DFT results

At the vdW-DF-cx level, a nanosheet of CdPb$_{5}$O$_{6}$ shows an electron affinity of 2.41 eV.

At the r2SCAN level, a nanosheet of Sc$_{2}$Sb$_{2}$STe$_{5}$ (remark: doubtful) shows an electron affinity of 4.16 eV.

At the LDA level, a nanosheet of tin monosulfide shows an electron affinity of 3.43 eV.

According to r2SCAN, a sheet of As4S3Te3 (+3% biaxial strain in its plane) (remark: doubtful) has an electron affinity of 5.36 eV.

According to PBEsol, a nanosheet of aluminum monoselenide (biaxial in-plane strain ε = -2%) has an electron affinity of 4.02 eV.

At the r2SCAN level, a sheet of Sn2SeTe (+1% biaxial strain in its plane) shows an electron affinity of 3.32 eV.

According to N12-SX, a nanosheet of ordered GeSe$_{0.5}$Te$_{0.5}$ (remark: doubtful: it relaxed to a cell whose proportions differ from the given one's by over 8%) has an electron affinity of 3.07 eV.

According to HSEsol, a nanosheet of ordered CuBr$_{0.5}$I$_{0.5}$ (remark: doubtful) has an electron affinity of 3.11 eV.

At the LDA level, a sheet of ZnCl2 (+1.5% biaxial strain in its plane) shows an electron affinity of 3.30 eV.

According to PBEsol, a nanosheet of indium monoselenide has an electron affinity of 4.36 eV.

According to r2SCAN, a nanosheet of titanium disulfide (biaxial in-plane strain ε = +2%) has an electron affinity of 5.73 eV.

According to PBEsol, a nanosheet of ordered W$_{0.5}$Mo$_{0.5}$O$_{3}$ (remark: doubtful) has an electron affinity of 7.69 eV.